Calculated properties

## Ga2O3 (C2/m), β-Ga2O3 structure type with b < c < a and β = 104°, under (100) biaxial tension, equal in-plane strains, zero out-of-plane normal stress
DFT (r2SCAN) results
biaxial modulus in the linear elastic regime: 264 GPa

## Si3N4 glass, one Ar atom, at the TS in the bottleneck ring (6 Si, 6 N) of one supercell, centered 1.08 Å from the nearest atom of the undistorted network, nearest contact 2.13 Å (Ar–Si)
r2SCAN+rVV10 results
remark: a learned potential made the glass; bonds of the glass change
net Bader charge of the argon atom: -0.11 e
maximum displacement magnitude among the glass matrix atoms: 1.62 Å
E_strain (glass): 4.58 eV
residual network strain energy once the penetrant is removed: 0.96 eV

## homoepitaxial Ir cluster of 5 atoms on Ir(111), lowest in energy among the heaped or upright isomers
r2SCAN+rVV10 results
remark: the program warned about an electronic state
min. d(Ir–Ir), intracluster: 2.50 Å
d_min(Ir_surf): 2.51 Å
q_B(cluster): 0.06 e
net spin magnetisation of the cluster by Hirshfeld partitioning: 2.0 μ_B
E_adh (vs. isolated cluster at its as-adsorbed geometry, positive if bound): 13.65 eV

## gas-phase reaction Cu(hfac)(PMe3) → Cu(hfac) + PMe3, hfac: hexafluoroacetylacetonato
PBE0-D3(BJ) results
reactant Cu-P distance to the leaving group: 2.133 Å
total WMBO to the leaving ligand: 0.56
relaxed bond force constant k_relaxed for the bond that dissociates: 171 N/m
q_Bader(leaving ligand) in the reactant: 0.26 e
electronic dissociation energy with fragments kept at their geometries in the reactant: 225 kJ mol⁻¹

## reaction Ru(tmm)(CO)3* → Ru(tmm)(CO)2* + CO* on Ru(10-11), tmm: trimethylenemethane
harmonic transition-state theory on RPBE//rev-vdW-DF2 results
remark: the saddle is mainly another motion than the bond's breaking
log10 of the forward rate coefficient in s⁻¹ at 200 °C: 11.9
log10 of the forward rate coefficient in s⁻¹ at 300 °C: 12.1
log10 of the forward rate coefficient in s⁻¹ at 400 °C: 12.2
log10(k_rev/s⁻¹) at 300 °C, per site at unit coverages: 4.7
log10 of the reactive sticking probability at 300 °C: 0.0

## the gas-phase dissociative ionization e⁻ + BCl2(NH3) → BCl(NH3) + Cl⁺ + 2 e⁻
ωB97M-V//ωB97X-D3(BJ) results
remark: not checked against measurements
thermodynamic energy threshold E_thr at 0 K: 17.22 eV

## In-Ga-O in the amorphous phase (In:Ga at. ratio 1:5), Ga atom (bonded to 5 O; 3.27 Å from the defect) at interstitial H (charge -1; as H on metal; nearest metals Ga at 1.6 Å, Ga at 2.6 Å, Ga at 3.1 Å, Ga at 3.2 Å and Ga at 3.3 Å)
HSE06 on r2SCAN geometries results
remark: such values missed their lab check; a learned potential made the glass; usually not the lowest form at this charge
⁷¹Ga NMR quadrupolar coupling parameter C_Q: 17.5 MHz

## P42/nmc tetragonal ZrO2:(Nb,N), Nb on 3.12% of cation sites, N on 1.56% of anion sites, relaxed lattice parameters and positions (zero stress), one Zr31NbO63N SQS, no configurational averaging
DFT (LDA) results
remark: the same calculation in r2SCAN+rVV10 missed its lab check
relative energy with respect to the ferroelectric Pca2_1 phase: 10.3 meV per formula unit

## wurtzite AlN with Er on 16.7% of the cation sites, stress-free, one quasi-random Al40Er8N48 cell, lowest unconstrained path found for polarization reversal in 48 formula units
DFT (LDA) results
remark: not checked against measurements
polarization reversal barrier: 71.0 meV per formula unit

## Ge in place of Al at the 180° domain wall on (21-30) in wurtzite AlN, an IDB* with a kink every 2½ cells, whose step moves those kinks, charge +1, one defect per 82 Å² of wall
r2SCAN+rVV10 results
remark: not checked against measurements
barrier to domain-wall motion in the defect-free reference, same wall area: 1.025 eV

## 3C-SiC (F-43m), Pt at an interstitial site
hybrid DFT (HSE06) results
remark: a lower state may be missing; spin-orbit coupling matters here, and is left out; less sure for a partly filled d or f shell; this method missed its lab check
trap level E_t − E_v (2+/+): 0.84 eV
trap depth E_c − E_t (2+/+): 1.39 eV
trap level E_t − E_v (+/0): 1.18 eV
trap depth E_c − E_t (+/0): 1.05 eV

## amorphous InGaZnO_x (In/Ga/Zn molar ratio 1/3/6), O atom (bonded to 3 Zn; 3.62 Å from the defect) at interstitial H (charge -1; as a hydroxyl; nearest metals Ga at 2.3 Å, Zn at 2.4 Å, Zn at 2.7 Å, Zn at 2.8 Å and In at 3.0 Å)
DFT (r2SCAN) results
remark: not checked against measurements; a learned potential made the glass; metals trap two of the electrons, and in HSE06 such forms are almost never as stable as charge +1; without the cell's charged background, about 0.2 eV higher per unit of positive charge; with the core hole its sign may differ
O 1s BE shift (initial state only) vs. mean O BE of the defect-free film: -0.67 eV
defect-induced initial-state shift in the O 1s binding energy of the same atom: 0.19 eV

## adsorbate-free W (110) facet, O atom (bonded to C, and to W of the surface) of intact adsorbed tricarbonyl(2,3-dimethylbutadiene)ruthenium, surface coverage 0.88 nm⁻²
RPBE ΔSCF on r2SCAN+rVV10 geometries results
remark: its lab check passed, but had no case like this; at best metastable, as a reacted form is lower
O 1s core-electron binding energy (CEBE) from E_F on a scale anchored to one measured line: 530.77 eV

## an O vacancy near the interface of amorphous SiO2 on amorphous InGaZnO4, 3.2 Å into the amorphous SiO2 from interface 1, at a site bonded to 2 Si
TASK results
remark: one site in one model; shallow levels aren't counted; includes a wider rearrangement of the stack
lowest-formation-energy charge state with the Fermi level at the valence band edge of amorphous InGaZnO4: 2 e
charge state of lowest formation energy at the conduction band minimum of amorphous InGaZnO4: 0.00 e

## bare Cu(111), surface Cu atom (bonded to 9 Cu, and to S of the adsorbate; 0.1 Å above the adsorbate-free surface's top heavy atom; one of 2 alike) beside the adsorbed product of the step EtSH → SEt* + H* (EtSH dissociates at a bond to H), coverage 1.14 per nm²
RPBE ΔSCF on r2SCAN+rVV10 geometries results
remark: its lab check passed, but had no case like this; the product may have lower forms
Cu 2p3/2 core-electron binding energy (CEBE) from E_F on a scale anchored to one measured line: 932.74 eV
ΔE_B(Cu 2p3/2) relative to the substrate line: -0.07 eV

## Si vacancy near the interface of HfO2/SiO2 on Si0.75Ge0.25(001) strained to Si, 1.7 Å into the Si0.75Ge0.25 from interface 1, the upper (001) face of Si0.75Ge0.25 against SiO2, at a site bonded to 1 Ge + 3 Si
TASK results
remark: one site in one model; shallow levels aren't counted; a nearby site is lower; a lower state of another sort isn't counted; includes a wider rearrangement of the stack
stable charge from the valence band maximum to the conduction band minimum of Si0.75Ge0.25: -4 e

## thermal ALD of TiAl on Al-terminated γ-TiAl(110) from Ti(N(CH3)2)3Cp, then AlH(CH3)2, doses: 10 Pa for 2 s then 100 Pa for 10 s, with 5 s purges
a mean-field microkinetic model on rev-vdW-DF2 (worse than guessing on published processes) results
remark: this model missed its lab check; the model has no sink for the precursor's carbon, so any that stays limits growth; the cycles deposit an excess of the co-reactant's metal, with solid Al4C3 favoured; the co-reactant alone keeps depositing its own metal
net Al gain per ALD cycle at a substrate temperature of 300 °C: 7.8 atoms/nm²
net Ti gain per ALD cycle at a substrate temperature of 300 °C: 0.00 atoms/nm²

## the gas-phase reaction CFCOH → CFCO + H
PBE0-D3(BJ) results
Δ_rH(298 K): 257.9 kJ mol⁻¹
reaction entropy at 298 K and 1 bar: 115 J/(mol K)

## monoclinic HfO2 (P21/c), N–N complex (N_i–N_i), charge -1, spin 1/2, about Ci symmetry, nucleus: O with 3 Hf at 2.03 to 2.22 Å and 1 N at 2.18 Å, 2.18 Å from the atom with the most spin, mean of 2 alike
r2SCAN on HSE06 geometries results
e²qQ/h for ¹⁷O: 1.66 MHz
∫(ρ↑ − ρ↓) dV over the atom's Voronoi cell: -0.003 electrons

## am-SiO2 with a surface OH concentration of 4.1 per nm², C atom (in C2H6Si; bonded to 3 H and Si; one of 2 alike) of the adsorbed product of the step O-H* + O-SiMe2(NMe2)* → (O)2SiMe2* + HNMe2 (earlier: SiMe2(NMe2)2 binds at O-H and loses NMe2 as HNMe2), surface coverage 0.69 nm⁻²
r2SCAN+rVV10 results
remark: one small patch, and a learned potential made the glass; the surface is metastable, as it has a lower form; the product may have lower forms
bonded C–H distance: 1.09 Å
bonded C–Si distance: 1.85 Å
vertical distance above the highest heavy atom of the adsorbate-free surface: 1.9 Å

## NiSi (Pnma), unsupported (100) film with a thickness of 1.79 nm, made, 28 atomic layers thick, terminated on each side by Si 0.87 Å above the next Ni plane before relaxation, current in the [010] direction at 300 K
PBEsol on rescaled r2SCAN geometries results
remark: not checked against measurements
ballistic conductance per width G/W at -0.2 eV relative to the Fermi level: 12.8 G₀/nm
ballistic conductance per width G/W at -0.1 eV relative to the Fermi level: 13.2 G₀/nm
ballistic conductance per width G/W at +0.1 eV relative to the Fermi level: 11.7 G₀/nm
ballistic conductance per width G/W at +0.2 eV relative to the Fermi level: 10.7 G₀/nm

## ZnS (F-43m), γ-line for a rigid shift of 1/2[1-10] on the (110) plane
LDA on r2SCAN geometries results
remark: not checked against measurements
γ_us (normal and lateral relaxation): 1146 mJ/m²

## shorted thin-film capacitor of wurtzite-structured Al0.67Sc0.33N(0001) with Hf-terminated HfN(111) as top and bottom electrodes, idealized single-domain stack with sharp interfaces, film of 8 cation planes with minority cations ordered in zigzag chains, its in-plane lattice imposed on HfN (NaCl prototype)
PBEsol in Quantum ESPRESSO on r2SCAN+rVV10 geometries results
remark: the same calculation in HSE06 missed its lab check; a band edge is near the Fermi level in r2SCAN+rVV10, so carriers may spill into the film
Schottky barrier for electrons Φ_Bn (P away from the contact): 0.51 eV
electron injection barrier at the electrode to which the polarization points: 0.11 eV
hole injection barrier at the electrode from which the polarization points away: 2.20 eV
p-type Schottky barrier with polarisation pointing towards the interface: 2.59 eV

## Si(001)-(2×1):H surface (termination intact outside the sites involved), band of the symmetric Si-H stretch of SiH3 bonded to Si (one mode per cell) at the reacting site after the step Si2H6(g) → Si2H5* + H* (at the two atoms of one dimer (bare Si and bare Si)), cell area 2.4 nm²
rev-vdW-DF2 results
remark: the product may have lower forms
ω_harm: 2129 cm^-1